Simulation summary

r2SCAN predicts that rhombohedral cesium barium rhenium oxide (CsBa$_{2}$ReO$_{6}$) (space group R-3) has a calculated minimum direct band gap of 2.70 eV and a bandgap calculated with spin–orbit coupling (SOC) of 2.40 eV.
r²SCAN+U gives rhombohedral Mn$_{2}$FeTi$_{3}$(PO$_{4}$)$_{6}$ (space group R3) a calculated minimum direct band gap of 0.60 eV.